Calculated properties

Q: What does DFT-PBEsol give for Mg2Cu6B [Fm-3m]?
A: The lowest optical phonon at the zone centre (negative if imaginary) is 91.08 cm⁻¹, the electron-phonon coupling constant λ is 0.708 and the electrons' mean free path at 300 K is 5.387 nm.

Task: estimate the DFT-HSE06 result for monteponite (CdO) (+1.6% (001) biaxial strain).
Answer: lowest optical phonon at the zone centre (negative if imaginary) 203.3 cm⁻¹